DFT results

compound; symmetry; functional; unscreened Drude plasma frequency ħω_p [eV]; lowest plasmon energy ħω_pl [eV]; solar-weighted absorptance of an optically thick sample [%]; visible light transmittance of a 10 nm film [%]; absorptive part ε2 of the interband dielectric function averaged from 800 to 2500 nm
ZrAg₂Zn; F4̄3m, #216; r²SCAN; 3.91; 11.72; 47; 29; 30